Calculated properties

Task: estimate the DFT-PBEsol result for the (100) surface plane of MoAs2 in I4/mmm, #139 (film 5.0 angstroms in thickness).
Answer: mean distance to the nearest neighbour 2.450 Å, distance between the film's outermost nuclei 3.649 Å and shortest distance between two atoms 2.242 Å

Task: estimate the HSE06@PBE result for InGaSe2 in C2/m, #12.
Answer: theoretical band gap 1.3 eV

Task: estimate the MACE-MPA-0 (machine-learned potential) result for HgSnN2 in R3m, #160.
Answer: volume 17 Å³/atom

Q: What does PET-MAD-S 1.6 (machine-learned potential) give for Bi on the Te site (site 5 of 6) in a sheet of InSb3Te6 (1-in-12 replacement)?
A: The substitution energy is 0.5 eV.

Task: estimate the DFT-PBEsol result for the (100) surface plane of ThCu2Si2 in P4/nmm, #129 (film 8.2 angstroms in thickness).
Answer: surface energy 1.7 J/m2

Task: estimate the DFT-PBEsol result for WGe in P213, #198 (remark: doubtful: it includes the strain energy of another functional's geometry).
Answer: formation energy 0.1 eV/atom

As measured, undoped In2O3 (corundum (α), R-3c) has an optical gap of 3.7 eV.
Task: estimate the PBE+D3(BJ) result for Ge substituting for In in corundum-type In2O3 in R-3c (1 in 12).
Answer: theoretical widest gap near the Fermi level 0.644 eV and theoretical gap between filled and empty levels 0.000 eV

Q: What does DFT-PBE give for Li4Ag4SO3 in Imm2, #44?
A: The formation energy is -0.9 eV/atom.

Task: estimate the DFT-PBEsol result for Sn5SeTe4 in R-3m, #166.
Answer: lattice constant a 4.402 Å, lattice constant c 53.77 Å, density 6.532 g/cm³, mean distance to the nearest neighbour 3.096 Å and shortest distance between two atoms 3.001 Å

Q: What does WC give for L12 PdPt3?
A: The shear modulus (Hill average) is 64.02 GPa, the Young's modulus (Hill average) is 177.7 GPa, the highest zone-centre vibration of the computed cell is 203.6 cm⁻¹, the Poisson's ratio (Hill average) is 0.388, the longitudinal speed of sound in a polycrystal is 4.271 km/s and the transverse speed of sound in a polycrystal is 1.828 km/s.

Task: estimate the modified Tersoff (force field) result for a neutral Si vacancy (site 2 of 2) in R8 Si in R-3 (32-atom cell, from the pure elements) (remark: doubtful: it relaxed to a cell whose proportions differ from the given one's by over 8%).
Answer: formation energy 0.4 eV

Q: What does DFT-PBEsol give for a neutral vacant Si site (next to 4 Si) in CSi3 in R3m, #160 (28-atom supercell)?
A: The mean outward shift of the defect site's first shell of neighbours is -0.316 Å and the largest shift of a host atom is 0.469 Å.